Computed values

Crystal & Space group & Theory & Elastic stiffness constant C44 [GPa] & Poisson's ratio ν_H in the Hill approximation & v_L (polycrystal) [km/s] & Transverse sound velocity v_t of the polycrystalline aggregate [km/s] & θ_D^el [K] \\
\hline
V3Re4 & R-3 & PET-OMAD-S (machine-learned potential) & 120.0 & 0.318 & 5.370 & 2.774 & 386.0 \\